First-principles data

formula, symmetry, functional, result
MnV₆Si, Pm3̄, r2SCAN, "electrons per atom (filled shells, V 3d) 4.0; band centre from the Fermi level (filled shells, V 3d) -1.75 eV; electrons per atom (filled shells, Mn 3d) 5.8; band centre from the Fermi level (filled shells, Mn 3d) -2.38 eV; electrons per atom (filled shells, Si 3p) 3.2; band centre from the Fermi level (filled shells, Si 3p) -3.84 eV"
BaZn(SeO4)2, R-3, r2SCAN, "electrons per atom (filled shells, O 2p) 5.0; band centre from the valence band top (filled shells, O 2p) -2.16 eV"
ScPdAs, P21/m, r2SCAN, "electrons per atom (filled shells, Sc 3d) 1.9; band centre from the Fermi level (filled shells, Sc 3d) -2.76 eV; electrons per atom (filled shells, Pd 4d) 9.2; band centre from the Fermi level (filled shells, Pd 4d) -3.68 eV; electrons per atom (filled shells, As 4s) 1.6; band centre from the Fermi level (filled shells, As 4s) -12.20 eV"
In₃Tl₄NaBr₈, R3̄m, r2SCAN+rVV10, "electrons per atom (filled shells, Br 4p) 5.4; band centre from the valence band top (filled shells, Br 4p) -2.93 eV"